Computed values

| Compound | Space group | Functional | Optical dielectric constant (real part, 633 nm) | Imaginary dielectric function ε2(633 nm) |
|---|---|---|---|---|
| InZr₄C₂Te | P6̄m2 | r2SCAN | 2.9 | 15 |
| Sn₃In₃RhNi₅ | Pmm2 | r2SCAN | -6.2 | 13 |
| Ir₂RhV₃ | P4/mmm | r2SCAN | 8.0 | 38 |
| AlAuV₂ | P4/mmm | r2SCAN | 11 | 19 |
| Pd5Au4Al4 | I4/m | r2SCAN | -8.3 | 14 |
| AgTi₂C | P6₃/mmc | r2SCAN | -1.8 | 12 |
| delta-plutonium | - | r2SCAN | -15 | 38 |
| Rh₂Ni₃ | R3̄m | r2SCAN | -19 | 28 |
| Ir₄RuSc₅ | P4/mmm | r2SCAN | -8.6 | 12 |
| Co₂LaB₂C | I4/mmm | r2SCAN | -0.97 | 24 |
| Fe₂NbSc | P4/mmm | r2SCAN | 2.8 | 24 |
| CrB-type scandium monosilicide | Cmcm | r2SCAN | 6.4 | 13 |